| crystal | case | method | remark | length of the shortest adsorbate-to-surface C-Ir bond [angstrom] | length of the shortest adsorbate-to-surface C-O bond [angstrom] | largest adsorption-induced change in C-C bond length [angstrom] | largest C-O bond length change, adsorbed minus free molecule [angstrom] |
|---|---|---|---|---|---|---|---|
| phenol adsorbed on Ir(111), with a quarter layer of O in fcc hollows (2×2) | not dissociated, surface concentration 0.98E14 cm-2 | r²SCAN+rVV10 | a bond of the surface opens | 2.14 | 1.38 | 0.131 | 0.054 |